formula; space group; functional; result; expt.
orthorhombic Co7O2(AsO6)(AsO4); #74; r2SCAN+U; "density 5.57 g/cm³; energy above competing phases -34 meV/atom"; -
Bi2AsTe; R-3m; r2SCAN+rVV10; "density 8.73 g/cm³; energy above competing phases 96 meV/atom; cohesive energy 2.71 eV/atom; states at Fermi level 0.51 per eV per atom"; -
monoclinic Ca2MnWO6; #14; r2SCAN+U; "density 5.72 g/cm³; energy above competing phases -17 meV/atom"; -
orthorhombic Zr2Ni3Si4; #64; DFT-r2SCAN; "density 6.42 g/cm³; energy above competing phases 9 meV/atom; cohesive energy 5.70 eV/atom; states at Fermi level 0.35 per eV per atom"; -
Ho2Ir2Si; C2/c; DFT-r2SCAN; "density 12.73 g/cm³; energy above competing phases 30 meV/atom; states at Fermi level 0.63 per eV per atom"; -
tetragonal Cu2MgSiSe4; #121; DFT-r2SCAN; "density 4.69 g/cm³; energy above competing phases 15 meV/atom; cohesive energy 3.68 eV/atom"; Cu2MgSiSe4 (phase not stated): density = 4.676 g/cm³ (single crystal, orthorhombic, calculated from X-ray cell)
monoclinic Nd5As2O10Cl; #12; r2SCAN+rVV10; "density 6.23 g/cm³; energy above competing phases -20 meV/atom"; -
monoclinic Ag2Ga2TeSe3; #5; r2SCAN+rVV10; "density 5.79 g/cm³; energy above competing phases 12 meV/atom; cohesive energy 3.33 eV/atom"; -
monoclinic BiAl(BO3)2; #5; r2SCAN+rVV10; "density 4.81 g/cm³; energy above competing phases 54 meV/atom; cohesive energy 6.09 eV/atom"; -
orthorhombic Y3Si4; #63; DFT-r2SCAN; "density 4.37 g/cm³; energy above competing phases 43 meV/atom; cohesive energy 5.19 eV/atom; states at Fermi level 0.29 per eV per atom"; -
Pr2Ir3Al9; Cmcm; DFT-r2SCAN; "density 7.59 g/cm³; energy above competing phases -114 meV/atom; states at Fermi level 0.33 per eV per atom"; -
cubic FeIr3; #221; DFT-r2SCAN; "density 19.05 g/cm³; energy above competing phases 31 meV/atom; cohesive energy 6.59 eV/atom; states at Fermi level 0.93 per eV per atom"; density = 19.3 g/cm³ (chengdeite, X-ray density)
orthorhombic Sc3As2; #62; DFT-r2SCAN; "density 4.60 g/cm³; energy above competing phases 9 meV/atom; cohesive energy 4.88 eV/atom; states at Fermi level 0.64 per eV per atom"; -
monoclinic Fe3Pd4; #12; DFT-r2SCAN; "density 10.08 g/cm³; energy above competing phases 33 meV/atom; cohesive energy 4.44 eV/atom; states at Fermi level 0.52 per eV per atom"; -
tetragonal NbMn2Ni9; #123; DFT-r2SCAN; "density 8.78 g/cm³; energy above competing phases 15 meV/atom; cohesive energy 4.78 eV/atom; states at Fermi level 0.52 per eV per atom"; -
PbCu2MgSe4; I-4; DFT-r2SCAN; "density 5.64 g/cm³; energy above competing phases 87 meV/atom; cohesive energy 3.36 eV/atom; states at Fermi level 0.21 per eV per atom"; -
cubic Ti3InN; #221; DFT-r2SCAN; "density 6.13 g/cm³; cohesive energy 5.22 eV/atom; states at Fermi level 0.416 per eV per atom"; density = 6.15 g/cm³ (cubic, X-ray density)
NbTeSe; P21/m; r2SCAN+rVV10; "density 6.81 g/cm³; energy above competing phases 46 meV/atom; cohesive energy 4.73 eV/atom; states at Fermi level 0.54 per eV per atom"; -
monoclinic Sc8Se3S4; #12; r2SCAN+rVV10; "density 4.12 g/cm³; energy above competing phases 74 meV/atom; cohesive energy 5.47 eV/atom; states at Fermi level 0.46 per eV per atom"; -
Ba3Al3N5; P-1; DFT-r2SCAN; "density 5.25 g/cm³; energy above competing phases 42 meV/atom; cohesive energy 4.89 eV/atom"; -
tetragonal La5N4; #87; DFT-r2SCAN; "density 6.68 g/cm³; energy above competing phases 20 meV/atom; cohesive energy 5.67 eV/atom; states at Fermi level 0.41 per eV per atom"; -
cubic TiAl3; -; DFT-r2SCAN; "density 3.44 g/cm³; energy above competing phases 32 meV/atom; states at Fermi level 0.55 per eV per atom"; TiAl3 (I4/mmm): density = 3.35 g/cm³
InAlS3; P61; r2SCAN+rVV10; "density 3.41 g/cm³; energy above competing phases 4 meV/atom; cohesive energy 4.13 eV/atom"; -
hexagonal Sc3Rh3SiP2; #189; DFT-r2SCAN; "density 6.47 g/cm³; energy above competing phases -69 meV/atom; cohesive energy 5.82 eV/atom; states at Fermi level 0.54 per eV per atom"; -